Calculated properties

Formula; Space group; Case; Functional; Result
Ti3Sn; Pm-3m; Cr substituting for Sn, 1 in 8; PBEsol; substitution energy 1.6 eV
MgIrAgIn; F-43m; neutral Ir vacancy, 32-atom cell; r²SCAN; "mean outward shift of the defect site's first shell of neighbours 0.018 Å; largest shift of a host atom 0.035 Å"
(11-20) InAsF6 surface; R-3; 7.6 Å thick film; HSE06; ionization potential 8.7 eV
NbCo3Al2; P4/mmm; Cd substituting for Al, 1 in 8; PET-OMAD-S (machine-learned potential); substitution energy 2.6 eV